## monoclinic Sr2Ag4AlPbGe2 in C2, No. 5
PBEsol results
isotropic aggregate VP: 3.702 km/s
shear sound speed (polycrystalline): 1.927 km/s
Debye temperature from elastic constants: 228.3 K

## tetragonal CaSc2Au3 in P4/mmm, No. 123
LDA results
average DOS within approximately ±0.2 eV of the Fermi level: 0.668 states/eV per atom

## B1 YN, +0.5% biaxial strain in the (001) plane
PBEsol results
lowest optical phonon frequency at Γ (imaginary shown as negative): 169.5 cm-1

## B2 ScCu in Pm-3m
LDA results
average DOS within approximately ±0.2 eV of the Fermi level: 0.655 states/eV per atom
average band velocity magnitude at EF: 4.956 10⁵ m/s

## monoclinic Y2SnTe4 in C2/m, No. 12
HSE06 results
remark: without LO-TO splitting
highest optical phonon frequency at Γ: 181 cm-1

## tetragonal VPd2Cu in I4/mmm, No. 139
PBEsol results
shear sound speed (polycrystalline): 2.967 km/s
Debye temperature from elastic constants: 416.2 K

## monoclinic Pb4Cd2Se3STe2 in Cm, No. 8
AM05 results
remark: doubtful: it includes the strain energy of another functional's geometry
ΔH_mix relative to Pb2CdSe2Te (P3m1) and Pb2CdS2Te (P3m1): 4.207 meV/atom

## In4GaAs3Sb2 in R3m
SOGGA results
calculated band-gap energy: 0.00 eV